Calculated properties

When Pd migration by the interstitial mechanism in V2AlC (P63/mmc) is calculated with r2SCAN, the μ(Pd) at the transition state is 0 μB, the relaxation volume at the saddle point is 17.9 Å³, the minimum Pd-Al distance at the transition state is 2.20 Å and the minimum Pd-V distance at the transition state is 2.48 Å.